Simulation summary

When HfZrTi4N6 in C2/m is calculated with DFT (PBEsol), the shortest interatomic contact is 2.089 Å.
When NbSnS2Se2 in P3m1 is calculated with rev-vdW-DF2, the unit-cell edge length a is 3.597 Å and the lattice constant c is 12.18 Å.